Ti2AgAuZn4 [P4/mmm] by DFT-r2SCAN (remark: doubtful: it includes the strain energy of another functional's geometry) → energy relative to the composition-weighted average of TiAuZn$_{2}$ and TiAgZn$_{2}$ in their P4/mmm forms 9.946 meV/atom